DFT results

Task: estimate the PBE+U result for Dy$_2$Mn$_3$O$_{14}$Sb$_3$ in C2/m (remark: 4f levels left out).
Answer: calculated gap between filled and empty bands at the mesh's k-points, which can be wider than the band gap (0 if under 0.1 eV) 0.97 eV

Q: What does DFT (PBE) give for C$_2$DyMn$_2$ in Fddd (remark: 4f levels left out)?
A: The calculated gap between filled and empty bands at the mesh's k-points, which can be wider than the band gap (0 if under 0.1 eV) is 0.00 eV.

Q: What does PBE+U give for Rb2Mn2NiO4 in C2/c?
A: The calculated gap between filled and empty bands at the mesh's k-points, which can be wider than the band gap (0 if under 0.1 eV) is 1.26 eV.

Q: What does PBE+U give for AgCoF$_6$Ga in P321?
A: The calculated gap between filled and empty bands at the mesh's k-points, which can be wider than the band gap (0 if under 0.1 eV) is 1.64 eV.